Simulation summary

Crystal; Case; Functional; Remark; Shortest N(adsorbate)-Hf(surface) bond length [Å]; Shortest Sn(adsorbate)-O(surface) bond length [Å]; Largest-magnitude change in Sn-N bond length on adsorption (signed) [Å]; Largest-magnitude change in C-N bond length on adsorption (signed) [Å]; Largest-magnitude change in C-H bond length on adsorption (signed) [Å]
Sn(NMe2)4 adsorbed on hydroxylated monoclinic HfO2(-111), with 2.3 terminal OH and 2.3 bridging OH per nm²; associative (non-dissociative) adsorption at 0.76 nm⁻²; r²SCAN+rVV10; at best metastable, as a reacted form is lower in r2SCAN+rVV10; 2.38; 2.36; 0.125; 0.032; -0.014